Simulation summary

Calculations on Sc2Ge2Sb2Te3Se5 (space group Pm, monoclinic) with rev-vdW-DF2 yield a ΔH_mix relative to ScGeSbTe4 (R3m) and ScGeSbSe4 (R3m) of -3.238 meV per atom.